Calculated properties

SiO$_{2}$ on pseudomorphic Si$_{0.75}$Ge$_{0.25}$(001) with the in-plane lattice constant of Si, Si dangling bond (backed by two Si and one Ge, a model of the Pb1 centre) near the interface, 1.0 Å into the Si0.75Ge0.25 from interface 1, total charge -1, reaction: Si-H + H in a bond of the channel → bare Si + H2 | HISS (remark: one path at one site in one model; the bonds that change differ from those named; the products have a lower arrangement; the same calculation in HSE06 missed its lab check) | energy of the final state relative to the neutral dangling bond alone, H2 in the gas and an electron at the conduction edge of Si0.75Ge0.25: 0.09 eV